Computed values

Task: estimate the r2SCAN+rVV10 result for the etch step H2O2(g) → H2O (near the surface, with no covalent bond to it) + O (on the site's own Si and its neighbour H), with the surface's Si-H parted (the first reaction of H2O2 near the Si-Si back bond of (*Si)(*SiH)2SiH) on H-terminated Si(110) (one H per surface Si atom) (in-plane cell area of 1.25 nm²).
Answer: TS bond distance of the O–O bond cleaved in the reaction 1.82 angstrom and lower bound on the imaginary frequency of the transition state 561 cm⁻¹

Task: estimate the r2SCAN+rVV10 result for the etch step O2(g) → 2 O (each on 2 C) (O2 breaking its O-O bond) on free sheet of graphene (cell area 1.30 nm²).
Answer: O-O distance at the transition state, a bond that the reaction breaks 1.90 angstrom and lower bound on the imaginary frequency of the transition state 414 cm⁻¹